Simulation summary

Calculations on Cu<sub>2</sub>CdSnSeTe<sub>3</sub> (Cm, #8) with HSE06 (remark: without LO-TO splitting) yield a highest Γ-point phonon frequency of 213 cm-1. With HSE06, we obtain for VSi (Pnma) (on the lattice of TiSi) (remark: without LO-TO splitting) a highest Γ-point phonon frequency of 400 cm-1.